Calculations on ST12 Ge (-0.5% (001) biaxial strain) with GFN1-xTB (tight binding) yield an average electron effective mass of 0.10 m₀. Experimentally, unstrained Ge (Fd-3m) has an electron mass of 0.082 m_e (light electrons (smaller of two masses)).
Calculations on Al3Ga3S6TeSe2 in Cm (+3% biaxial strain in the (001) plane, other dimensions held) with TASK (remark: doubtful) yield an average electron effective mass of 0.50 m₀.
Calculations on chrysene (C18H12) (at 0.5 GPa) with DFT-LDA yield an average electron effective mass of 1.24 m₀.
Calculations on chalcopyrite MgSiN2 (+2.4% (001) biaxial strain) with GGA-PBEsol yield an average electron effective mass of 0.43 m₀.
Calculations on orthorhombic KAlO2 with HSE06 hybrid DFT yield an average electron effective mass of 0.43 m₀.
With HSE06+D3, we obtain for monoclinic Hf3S5Se in Cm, #8 (applied [010]–[100] shear of +0.75%) (remark: doubtful) an average electron effective mass of 0.57 m₀.
Calculations on tetragonal Rb2CaMgBi2 in P-4m2, #115 with vdW-DF3-opt2 yield an average electron effective mass of 0.09 m₀.
With GGA-PBEsol, we obtain for trigonal NaSrRhF6 in P312, #149 (+0.8% (0001) biaxial strain) (remark: doubtful) an average electron effective mass of 4.49 m₀.
With r2SCAN meta-GGA, we obtain for Sr2ZnN2O8 in C2/m an average electron effective mass of 0.59 m₀.
Calculations on rhombohedral Ir4As4Te3Se in R3, #146 with GGA-PBEsol (remark: doubtful) yield an average electron effective mass of 0.69 m₀.
With r2SCAN meta-GGA, we obtain for orthorhombic BaZnMnO4 in Fmm2, #42 (remark: doubtful) an average electron effective mass of 0.45 m₀.
With HSEsol, we obtain for triclinic C4H6N4O3S2 in P-1, #2 an average electron effective mass of 2.70 m₀.
Calculations on C9H6CrO3 in P21/m (at 3 GPa) with r2SCAN+D3(BJ) yield an average electron effective mass of 2.08 m₀.
Calculations on HfTi3Si2C6 in P3m1 with GGA-PBEsol (remark: doubtful) yield an average electron effective mass of 0.73 m₀.
With r2SCAN meta-GGA, we obtain for rhombohedral Zn3In2Se6 in R3, #146 (+2.25% strain along [11-20], no Poisson relaxation) an average electron effective mass of 0.14 m₀.
Calculations on rhombohedral Ti2PtNiGe2 in R3m, #160 with SCAN yield an average electron effective mass of 2.34 m₀.
Calculations on triclinic C5H6N2O5 in P-1, #2 with OFR2 (remark: doubtful) yield an average electron effective mass of 6.96 m₀.
Calculations on monoclinic MgZnO2 in C2/m, #12 with r2SCAN meta-GGA yield an average electron effective mass of 0.30 m₀.
With r2SCAN+D3(BJ), we obtain for cyclohexasulfur (S) (at 1 GPa) (remark: doubtful) an average electron effective mass of 0.83 m₀.
Calculations on SiSn in I-4 with r2SCAN meta-GGA (remark: doubtful) yield an average electron effective mass of 0.26 m₀.
With GGA-PBEsol, we obtain for 3R-CuAlO2 (+2% axial strain in the [0001] direction) an average electron effective mass of 0.64 m₀.
Calculations on trigonal Ga3AlSe2S2 in P3m1, #156 with HSE06+D3 yield an average electron effective mass of 0.52 m₀.
Calculations on monoclinic C8H7NO2 in P21, #4 with r2SCAN+D3(BJ) (remark: doubtful) yield an average electron effective mass of 4.09 m₀.
Calculations on orthorhombic C6H18AlCl3N2 in Pnma, #62 with HSE06+D3 yield an average electron effective mass of 1.15 m₀.